Calculated properties

Within HSE, Mg3Sn4GeO8 [Pm] (at 1.5 GPa) is found to have a calculated smallest direct gap of 1.330 eV.

Al [Pm-3n] was studied in rVV10 (remark: doubtful), where its density of states within about 0.2 eV of the Fermi level equals 0.367 states/eV per atom.